First-principles data

According to ωB97M-V//ωB97X-D3(BJ), the gas-phase ion-pair formation e⁻ + IrMe(CO)4 → Ir(CO)4⁺ + CH3⁻ + e⁻ (remark: not checked against measurements) has an E_th (thermochemical, 0 K) of 9.00 eV.
According to r2SCAN-D4//ωB97X-D3(BJ), the formation of the Mo(CO)3⁺/PF3⁻ ion pair in electron collisions with free Mo(CO)3(PF3) molecules (remark: not checked against measurements) has an E_th (thermochemical, 0 K) of 9.85 eV.
At the ωB97M-V//ωB97X-D3(BJ) level, the electron-attachment-induced fragmentation of vapor-phase CH3CF2 into CH3CF⁻ and neutral F (parent molecule: 1,1-difluoroethyl radical) (remark: not checked against measurements) shows an E_th (thermochemical, 0 K) of 4.38 eV.
According to ωB97M-V//ωB97X-D3(BJ), the gas-phase dissociative electron attachment e⁻ + Fe(CO)3(NCMe) → Fe(CO)3⁻ + MeCN (NCMe: acetonitrile) (remark: not checked against measurements; a ground state's spin is unsure) has an E_th (thermochemical, 0 K) of -0.19 eV.
According to CCSD(T)//ωB97X-D3(BJ), the gas-phase dissociative ionization e⁻ + CH2FCH2F → CH2FCHF + H⁺ + 2 e⁻ (parent molecule: 1,2-difluoroethane) has an E_th (thermochemical, 0 K) of 17.83 eV.
At the B2GP-PLYP-D3(BJ)//ωB97X-D3(BJ) level, the gas-phase dissociative electron attachment e⁻ + PH2Ph → PH2⁻ + Ph (remark: not checked against measurements) shows an E_th (thermochemical, 0 K) of 2.39 eV.
At the PBE0-D3(BJ)//ωB97X-D3(BJ) level, Br⁻ production by DEA to gas-phase COBr2 with COBr as the neutral fragment (remark: not checked against measurements) shows an E_th (thermochemical, 0 K) of -0.76 eV.
At the ωB97M-V//ωB97X-D3(BJ) level, the gas-phase ion-pair formation e⁻ + InH2(OSiMe3) → InH2⁺ + OSiMe3⁻ + e⁻ (remark: not checked against measurements) shows an E_th (thermochemical, 0 K) of 7.88 eV.
At the PBE0-D3(BJ)//ωB97X-D3(BJ) level, the gas-phase ion-pair formation e⁻ + SnCl3(OtBu) → SnCl2(OtBu)⁺ + Cl⁻ + e⁻ (remark: not checked against measurements) shows an E_th (thermochemical, 0 K) of 8.00 eV.
According to r2SCAN-D4//ωB97X-D3(BJ), the gas-phase dissociative electron attachment e⁻ + InMe2(hfac) → InMe2 + hfac⁻ (hfac: hexafluoroacetylacetonato) (remark: not checked against measurements) has an E_th (thermochemical, 0 K) of 0.35 eV.
At the r2SCAN-D4//ωB97X-D3(BJ) level, the gas-phase dissociative ionization e⁻ + RuF2(OH) → RuF(OH) + F⁺ + 2 e⁻ (remark: not checked against measurements) shows an E_th (thermochemical, 0 K) of 21.37 eV.
At the CCSD(T)//ωB97X-D3(BJ) level, the gas-phase dissociative electron attachment e⁻ + GeH(NMe2) → GeH⁻ + NMe2 (remark: not checked against measurements) shows an E_th (thermochemical, 0 K) of 2.25 eV.
At the r2SCAN-D4//ωB97X-D3(BJ) level, the gas-phase ion-pair formation e⁻ + Ta(OEt)2 → Ta(OEt)⁺ + OEt⁻ + e⁻ (remark: not checked against measurements; a ground state's spin is unsure) shows an E_th (thermochemical, 0 K) of 10.12 eV.
At the r2SCAN-D4//ωB97X-D3(BJ) level, the gas-phase dissociative ionization e⁻ + AsMe2(SMe) → AsMe2 + SMe⁺ + 2 e⁻ (remark: not checked against measurements) shows an E_th (thermochemical, 0 K) of 11.59 eV.
At the B2GP-PLYP-D3(BJ)//ωB97X-D3(BJ) level, the gas-phase ion-pair formation e⁻ + Rh(EtCp)2 → Rh(EtCp)⁺ + EtCp⁻ + e⁻ (remark: not checked against measurements) shows an E_th (thermochemical, 0 K) of 8.66 eV.
According to B2GP-PLYP-D3(BJ)//ωB97X-D3(BJ), the gas-phase dissociative ionization e⁻ + i-C3F7OCH3 → CH3OCFCF3 + CF3⁺ + 2 e⁻ (parent molecule: heptafluoroisopropyl methyl ether) (remark: this method's mean absolute error is over its lab check's limit) has an E_th (thermochemical, 0 K) of 12.69 eV.
At the B2GP-PLYP-D3(BJ)//ωB97X-D3(BJ) level, the gas-phase dissociative electron attachment e⁻ + ZnEt(vinyl) → ZnEt⁻ + C2H3 (remark: not checked against measurements) shows an E_th (thermochemical, 0 K) of 2.65 eV.
According to r2SCAN-D4//ωB97X-D3(BJ), the gas-phase dissociative ionization e⁻ + FeCp(OH) → FeCp⁺ + OH + 2 e⁻ (remark: not checked against measurements) has an E_th (thermochemical, 0 K) of 11.12 eV.
At the r2SCAN-D4//ωB97X-D3(BJ) level, the gas-phase reaction e + TaF(NH2) → Ta(NH2) + F⁺ + 2e (remark: not checked against measurements; a ground state's spin is unsure) shows an E_th (thermochemical, 0 K) of 24.17 eV.
According to r2SCAN-D4//ωB97X-D3(BJ), the gas-phase reaction e + CF3O → CF3 + O⁺ + 2e (parent molecule: trifluoromethoxy radical) (remark: not checked against measurements) has an E_th (thermochemical, 0 K) of 17.93 eV.
According to r2SCAN-D4//ωB97X-D3(BJ), the gas-phase dissociative ionization e⁻ + PH(NHMe)2 → P(NHMe)2 + H⁺ + 2 e⁻ (remark: not checked against measurements) has an E_th (thermochemical, 0 K) of 16.74 eV.
According to ωB97M-V//ωB97X-D3(BJ), the gas-phase dissociative electron attachment e⁻ + PH(iPr) → PH⁻ + iPr (remark: not checked against measurements) has an E_th (thermochemical, 0 K) of 1.66 eV.
According to ωB97M-V//ωB97X-D3(BJ), the gas-phase dissociative ionization e⁻ + SnF4(OMe2) → SnF4 + Me2O⁺ + 2 e⁻ (remark: not checked against measurements) has an E_th (thermochemical, 0 K) of 10.65 eV.
At the ωB97M-V//ωB97X-D3(BJ) level, the gas-phase dissociative electron attachment e⁻ + Nb(NtBu)Cl → Nb(NtBu)⁻ + Cl (remark: not checked against measurements) shows an E_th (thermochemical, 0 K) of 3.87 eV.